{"formula": "gas-phase oxygen transfer Ir(C2H4)Cp + N2O → IrO(C2H4)Cp + N2", "xc": "CCSD(T)//ωB97X-D3(BJ)", "remark": "the same calculation in ωB97M-V missed its lab check on transition metals' reaction enthalpies", "298 K reaction enthalpy [kJ/mol]": -237.1}
{"formula": "cubic indium monoarsenide", "sg": "F-43m", "case": "In-site Cd (CdIn)", "xc": "r²SCAN+rVV10 with HSE06 band edges + a hydrogenic model with r²SCAN's band mass", "remark": "spin-orbit coupling matters here, and is left out; this method missed its lab check", "(0/1-) CTL above the VBM [eV]": 0.02, "(0/1-) CTL below the CBM [eV]": 0.40, "observed": "InAs (F-43m): defect level above the valence band = 20 meV (for Cd, acceptor), defect level above the valence band = 11 meV (for Cd, acceptor)"}